DFT results

r2SCAN+rVV10 gives Ag₅SbTe₆ (space group C2/m) a nearest neighbours (Ag–Te) of 2.85 Å and a nearest neighbours (Sb–Te) of 2.99 Å.
r²SCAN predicts that HgS2O7 (space group P21/c) has a nearest neighbours (S–O) of 1.45 Å and a nearest neighbours (Hg–O) of 2.29 Å.